Ba2As2Te5 [#4] by r2SCAN+rVV10 -> 5p orbital population per Ba atom (occupied states) 6.0, barium 5p band centre (filled states only, valence band top at zero) -13.22 eV, 4s orbital population per As atom (occupied states) 1.8, arsenic 4s band centre (filled states only, valence band top at zero) -10.87 eV, 4p orbital population per As atom (occupied states) 3.1, arsenic 4p band centre (filled states only, valence band top at zero) -3.89 eV
SbSeCl9 [P21/m] by r2SCAN+rVV10 -> 5s orbital population per Sb atom (occupied states) 1.3, antimony 5s band centre (filled states only, valence band top at zero) -10.14 eV, 5p orbital population per Sb atom (occupied states) 2.2, 4p orbital population per Se atom (occupied states) 3.0, 3p orbital population per Cl atom (occupied states) 5.3, chlorine 3p band centre (filled states only, valence band top at zero) -1.70 eV